First-principles data

crystal  space group  theory  remark  energy of mixing from Sn2Si3Ge5 and Sn2Pb3Ge5 in the C2 structure [meV/atom]
monoclinic Sn2Pb2SiGe5  C2  r2SCAN  doubtful: it includes the strain energy of another functional's geometry  9.445